Computed values

| Formula | System | Functional | Remark | Log10 of the equilibrium fractional coverage by the intact molecule, ignoring reactions (250 °C) |
|---|---|---|---|---|
| amorphous SiO2 with 4.1 OH per nm² | AlCl3 adsorbed, 1.45 nm² cell, gas at 10 Pa | transition-state theory on rev-vdW-DF2//r²SCAN+rVV10 | not checked against measurements; one patch of a glass that a learned potential made; the reference surface relaxed to a lower form; the slab has a lower form | 0.0 |